According to HISS, the Pb<sub>Al</sub> defect in B2 AlCo (1 in every 16 substituted) has a density of states within about 0.4 eV of the Fermi level of 0.335 states/eV per atom.

According to DFT-HSE06, the neutral Va<sub>Te</sub> defect (site 2 of 6) in Cd<sub>2</sub>PbTe<sub>3</sub> (Cm) (36 atoms per supercell) has a computed widest gap near the Fermi level of 1.401 eV and a computed gap between filled and empty levels of 1.401 eV.

At the DFT-r2SCAN level, the (010) face of ordered CdS<sub>0.75</sub>Te<sub>0.25</sub> (Cm) (10.6 Å thin film) shows a surface energy of 0.3 J/m².

At the DFT-PBEsol level, the neutral H<sub>i</sub> defect in TaSc<sub>8</sub> (I4/mmm) (27 atoms per supercell) shows a density of states within about 0.4 eV of the Fermi level of 1.431 states/eV per atom.

At the DFT-PBEsol level, Zr<sub>2</sub>Hf<sub>2</sub>Y<sub>3</sub>LaO<sub>14</sub> (C2/m) shows an electron effective mass of 0.71 electron masses.

According to PET-OMat-S+D3(BJ) (machine-learned potential), W3S5Te (Cm) has a volume of 19 Å³ per atom.

According to HSE12s, the Bi<sub>Ti</sub> defect in Ti<sub>2</sub>NAs (P6<sub>3</sub>/mmc) (1 in every 16 substituted) has a density of states within about 0.4 eV of the Fermi level of 0.317 states/eV per atom.

At the MACE-MPA-0 (machine-learned potential) level, Ba2Pt6AlP (R-3m) shows a lowest optical phonon at the zone centre (negative if imaginary) of 43.71 cm⁻¹.